- InGaZnO₄ in the amorphous state, O atom (bonded to 2 In and 1 Ga; 3.72 Å from the defect) at an O vacancy (charge 0; the missing O was bonded to 2 In and 1 Zn; nearest metals In at 1.8 Å, In at 1.8 Å, Zn at 2.9 Å, Zn at 3.4 Å and Ga at 3.6 Å): LAK on r2SCAN geometries (remark: such values missed their lab check; a learned potential made the glass) nuclear quadrupole coupling constant C_Q of ¹⁷O 3.81 MHz